## Hf₃SnC₂ MAX phase
DFT (r2SCAN) results
DOS within ~0.4 eV of E_F: 0.240 states/eV per atom

## Cd3Mg2Te5 (R3m), +1.6% biaxial strain in the (0001) plane
DFT (PBEsol) results
volume: 34.5 Å³/atom

## MgCdZn₂Te₄ (P3m1, #156)
TASK results
average electron effective mass: 0.18 m_e

## Sr2LiAgIn4Pb2 (Amm2)
HSE03 results
DOS within ~0.2 eV of E_F: 0.167 states/eV per atom

## AgGaTe2 (I4/mcm)
PET-MAD-S 1.6 (machine-learned potential) results
ΔH_f: -0.15 eV atom⁻¹
expt.: AgGaTe2 (I-42d): formation enthalpy -140.2 kJ/mol, or -0.3633 eV/atom

## LuIrAl (P6̄2m, #189)
PET-OMAD-S (machine-learned potential) results
volume: 17.9 Å³/atom

## MgV₂O₅ (Cmcm, #63), at a pressure of 6 GPa
hybrid DFT (HSE06) results
max. atomic spin moment m_s: 1.023 μB

## In2Sc3GaN6 (Pm)
DFT (PBEsol) results
hole eff. mass (directional harmonic avg.): 0.491 m_e
G_H: 112.9 GPa
Hill Young's modulus E_H: 283.4 GPa
Poisson's ratio from the Hill-averaged bulk and shear moduli: 0.255
longitudinal wave speed c_L in a polycrystal: 7.392 km s⁻¹